Compound & Symmetry & Functional & Calculated E$_{g}$ (direct) [eV] \\
\hline
SnSi7 & Cm & SCAN & 0.756 \\